Hf2CN [#166]
functional: r2SCAN meta-GGA
width of the photon-energy range with indefinite permittivity: 0.00 eV
C*: 33
CIELAB lightness: 64
colour coordinate a*: 19
CIELAB yellow-blue coordinate b*: 26
minimum plasma frequency over polarization directions: 6.65 eV